Computed values

Compound & Space group & Case & Method & Remark & Result \\
\hline
gas-phase reaction SiH3Me + H2O → SiH3(OH) + CH4 & - & - & ωB97M(2)//PBE0-D3(BJ) & - & reaction enthalpy at 298 K -86.0 kJ mol⁻¹ \\
Ba1 Cd11 & No. 141 & relaxed using the r2SCAN functional & r2SCAN + SOC & - & average carrier speed at the Fermi level 8.38 ×10⁵ m/s \\
amorphous InGaZnO4 (cooled at 270 K/ps) & - & O atom (bonded to 3 In; 2.48 Å from the defect) at an O vacancy holding two H (charge +2; as one H on metal and a hydroxyl; the missing O was bonded to 2 In and 1 Ga; nearest metals Ga at 1.8 Å, In at 2.4 Å, Zn at 2.9 Å, In at 3.0 Å and In at 3.7 Å) & r2SCAN meta-GGA & not checked against measurements; a learned potential made the glass; without the cell's charged background, about 0.2 eV higher per unit of positive charge; with the core hole its sign may differ & O 1s BE shift (initial state only) vs. mean O BE of the defect-free film 0.26 eV; initial-state O 1s core-level binding energy shift relative to the same atom in the defect-free structure 0.28 eV \\
ionizing electron collision that splits a free CoCl molecule to give Cl + Co⁺ + 2e & - & - & r2SCAN-D4//ωB97X-D3(BJ) & not checked against measurements; the double hybrid and the other functionals disagree & thermochemical threshold Eth(0 K) 11.94 eV \\